First-principles data

trigonal EuZnGaSi5As2 (P-3m1, No. 164) | DFT (r2SCAN) | density 4.49 g/cm³ | energy above competing phases 32 meV/atom | cohesive energy 3.93 eV/atom